Computed values

| Formula | Symmetry | Case | Method | Result |
|---|---|---|---|---|
| In3GaAl2N6 | P3m1 | +2.4% biaxial strain in the (11-20) plane, other dimensions held | GGA-PBEsol | mean distance to the nearest neighbour 2.007 Å; shortest distance from Ga to its first shell of neighbours 1.957 Å; longest distance from Ga to its first shell of neighbours 2.058 Å |
| MoSSe | - | 2D sheet, -3% in-plane biaxial strain | r²SCAN | mean distance to the nearest neighbour 2.426 Å; height between the outermost atoms 3.425 Å; shortest distance from Se to its first shell of neighbours 2.509 Å; longest distance from Se to its first shell of neighbours 2.514 Å |